At the ωB97M-V/SMD//B3LYP-D4 level, HF attack on a SiF₃-OSi(OH)₃ cluster representing SiO₂ with Si–O bond rupture in aqueous medium (associative attack at 1 molar etchant, with 2 more water molecules included explicitly) (remark: this method missed its lab check; the change with temperature is unreliable) shows an activation free energy at 80 °C (largest rise from the reactants or any earlier minimum) of 49.0 kJ/mol and a log10(k_Eyring/s⁻¹) per bond at 80 °C with 1 mol/L etchant of 5.6.
According to ωB97M-V/SMD//B3LYP-D4, aqueous H₂PO₄⁻ cleavage of the Si-O bond of Si(OH)₂-O in a Si(OH)₂O(SiH₂O)₄ ring cluster for SiO₂ (associative attack at 1 molar etchant, with 3 more water molecules included explicitly) (remark: this method missed its lab check; the change with temperature is unreliable) has an activation free energy at 80 °C (largest rise from the reactants or any earlier minimum) of 61.9 kJ/mol, a log10(k_Eyring/s⁻¹) per bond at 80 °C with 1 mol/L etchant of 3.7, an activation free energy at 160 °C (largest rise from the reactants or any earlier minimum) of 79.4 kJ/mol and a log10(k_Eyring/s⁻¹) per bond at 160 °C with 1 mol/L etchant of 3.4.
At the ωB97M-V/SMD//B3LYP-D4 level, neutral aqueous hydrolysis of Ge(OH)–OGeOH (a cluster mimicking GeO) at the Ge–O bond (3 additional explicit water molecules, pure water, associative mechanism) (remark: this method missed its lab check; the change with temperature is unreliable) shows an activation free energy at 80 °C (largest rise from the reactants or any earlier minimum) of 39.7 kJ/mol, a log10 of the Eyring rate constant per bond (s⁻¹) in pure water at 80 °C of 7.0, an activation free energy at 160 °C (largest rise from the reactants or any earlier minimum) of 55.3 kJ/mol and a log10 of the Eyring rate constant per bond (s⁻¹) in pure water at 160 °C of 6.3.
At the ωB97M-V/SMD//B3LYP-D4 level, the GeH(GeH₃)₂-GeH₃ + H₂SO₅ reaction in water (Ge–Ge bond oxidation, Ge cluster model) (3 additional explicit water molecules, 1 M preassociated etchant, single-step oxidation) (remark: this method missed its lab check; the change with temperature is unreliable; B3LYP-D4 and ωB97M-V disagree, so the saddle may be misplaced; probably too high, as this functional overestimates saddles with a long O-O bond; ωB97M-V's barriers for Ge and SiGe are far above those from measured etch rates) shows an activation free energy at 80 °C (largest rise from the reactants or any earlier minimum) of 153.0 kJ/mol, a log10 of the reaction rate per bond in 1/s from the Eyring equation at 80 °C with the preassociated etchant complex at 1 M of -9.8, an activation free energy at 130 °C (largest rise from the reactants or any earlier minimum) of 161.6 kJ/mol and a log10 of the reaction rate per bond in 1/s from the Eyring equation at 130 °C with the preassociated etchant complex at 1 M of -8.0.